Computed values

Calculations on a Sn_Bi center in CsBiSe2 (space group R-3m, no. 166) (1 out of 7) with PBEsol yield a calculated widest gap near the Fermi level of 0.748 eV and a calculated gap between filled and empty levels of 0.096 eV. With r2SCAN, we obtain for a neutral P-on-Co antisite in BaCo2P2O8 (space group R-3) (52-atom cell) a net spin moment of the cell of 20 μB and a largest spin moment on one atom of 2.578 μB. Calculations on the (100) surface of CaYIr2Ga (space group Imm2, no. 44) (film thickness 10.1 Å) with LDA yield a work function of 3.12 eV. With SevenNet-l3i5 (machine-learned potential), we obtain for a Bi_Si center (site 2 of 4) in ordered Sn0.2Si0.8 (space group C2/c, no. 15) (1 out of 24) a substitution energy of 0.87 eV. Calculations on Mg3La3Cu3As5P (space group P31m) with r2SCAN yield a formation energy of -1.03 eV per atom. Calculations on TaCu2Al (space group P4/mmm) with r2SCAN+SOC yield a formation energy of -0.12 eV per atom. With PET-MAD-S 1.6 (machine-learned potential), we obtain for the (100) surface of Li2RaGeSe4 (space group I-42m, no. 121) (film thickness 3.5 Å) a surface energy of 0.42 J/m². With LDA, we obtain for the (11-20) surface of Zr2BTe (space group P63/mmc) (9.0 Å film) (remark: doubtful: it includes the strain energy of another functional's geometry) a surface energy of 2.06 J/m². Calculations on the (100) surface of Ag4Cu (space group P4/nmm, no. 129) (film thickness 4.3 Å) with HSE12 yield a calculated band gap of 0.00 eV. With HSE06, we obtain for ordered Mg0.6Hg0.4Se (space group I-4m2, no. 119) a calculated smallest direct gap of 1.414 eV. With PET-OMat-S (machine-learned potential), we obtain for a Sn_Sb center in ordered ScAs0.5Sb0.5 (space group P6_3/mmc, no. 194) (1 out of 8) a substitution energy of 1.04 eV. Calculations on a (100) thin film of Au2Cu8Si (slab thickness of about 13 Å, indexed in the ordered cell, Au atoms nearest the surface replaced with Ag) with HSE06 yield a calculated band gap of 0.00 eV.